{"formula": "cubic LaAg3O4", "sg": "#223", "xc": "GGA-PBEsol", "cell volume per atom [Å^3/atom]": 14}
{"formula": "hexagonal Pt2In", "sg": "#194", "xc": "HSE", "cell volume per atom [Å^3/atom]": 17}